Computed values

[HISS] carbon interstitial near the interface of nitrided SiO2 on polar 4H-SiC surfaces, 5.6 Å into the amorphous SiO2 from interface 2, the C face, (000-1), of 4H-SiC against nitrided SiO2, bonded to 2 O + 1 Si at charge +2, bonded to 1 O + 2 Si at charge -2 (remark: one site in one model; a metastable level in HSE06; includes a wider rearrangement of the stack; the same calculation in HSE06 missed its lab check): +1/0 trap level above the valence band edge of 4H-SiC = 1.19 eV